DFT results

1. Ta2N in P-31m, dissolved Sn, rich limits set by the pure elements or spontaneous vacancies, ignoring other compounds: PBEsol on r2SCAN geometries (remark: the same calculation in r2SCAN missed its lab check; this route is in doubt) equilibrium activation energy for diffusion by the Ta vacancy mechanism, relative to its most stable site (Ta-rich limit) 6.16 eV, equilibrium activation energy for diffusion by the Ta vacancy mechanism, relative to its most stable site (N-rich limit) 4.57 eV
2. tantalum carbide (TaC) in Fm$\bar{3}$m, No. 225, titanium impurity atoms dissolved, Δμ$_i$ ≤ 0 and vacancy E$_f$ ≥ 0 as the only bounds on the rich limits, no limits from other compounds: optB86b-vdW on r2SCAN geometries (remark: the same calculation in r2SCAN missed its lab check) equilibrium activation energy for diffusion by the Ta vacancy mechanism, relative to its most stable site (Ta-rich limit) 8.61 eV, equilibrium activation energy for diffusion by the Ta vacancy mechanism, relative to its most stable site (C-rich limit) 8.01 eV
3. tantalum hemicarbide (Ta$_2$C) in P$\bar{3}$m1, No. 164, copper impurity atoms dissolved, Δμ$_i$ ≤ 0 and vacancy E$_f$ ≥ 0 as the only bounds on the rich limits, no limits from other compounds: PBEsol on r2SCAN geometries (remark: the same calculation in r2SCAN missed its lab check) equilibrium activation energy for diffusion by the Ta vacancy mechanism, relative to its most stable site (Ta-rich limit) 7.86 eV, equilibrium activation energy for diffusion by the Ta vacancy mechanism, relative to its most stable site (C-rich limit) 6.86 eV
4. TaN in P-6m2, dissolved Al, rich limits set by the pure elements or spontaneous vacancies, ignoring other compounds: optB86b-vdW on r2SCAN geometries (remark: the same calculation in r2SCAN missed its lab check; this route is in doubt) equilibrium activation energy for diffusion by the Ta vacancy mechanism, relative to its most stable site (Ta-rich limit) 6.50 eV, equilibrium activation energy for diffusion by the Ta vacancy mechanism, relative to its most stable site (N-rich limit) 3.83 eV
5. tantalum disilicide (TaSi$_2$) in P6$_2$22, No. 180, platinum impurity atoms dissolved, Δμ$_i$ ≤ 0 and vacancy E$_f$ ≥ 0 as the only bounds on the rich limits, no limits from other compounds: r²SCAN (remark: this method missed its lab check; this route is in doubt) equilibrium activation energy for diffusion by the Ta vacancy mechanism, relative to its most stable site (Ta-rich limit) 11.12 eV, equilibrium activation energy for diffusion by the Ta vacancy mechanism, relative to its most stable site (Si-rich limit) 7.68 eV
6. Ta$_4$N$_3$ in I4/mmm, No. 139, aluminum impurity atoms dissolved, chemically ordered phase, element-rich limits from the elemental references or spontaneous vacancies, no competing phases considered: PBEsol on r2SCAN geometries (remark: the same calculation in r2SCAN missed its lab check) equilibrium activation energy for diffusion by the Ta vacancy mechanism, relative to its most stable site (Ta-rich limit) 4.67 eV, equilibrium activation energy for diffusion by the Ta vacancy mechanism, relative to its most stable site (N-rich limit) 3.67 eV